Calculated properties

Formula; Space group; Functional; Result
Th3N3BrF2; R-3m; r2SCAN+rVV10; E_f -2.81 eV per atom
SbSiAs4Te3; P-3, #147; DD-r2SCANH with spin-orbit coupling; bandgap difference (lowest direct − fundamental, DD-r2SCANH) 0.11 eV